First-principles data

According to r2SCAN, F at the O position complexed with a H interstitial defect in alpha-aluminum(III) oxide in R-3c (charge 0, C1 symmetry, local vibrational mode: the highest of 3) has an isotope shift of the harmonic wavenumber (D in place of the defect's H) of -510.9 cm-1 and a harmonic H/D wavenumber ratio (D in place of the defect's H) of 1.392.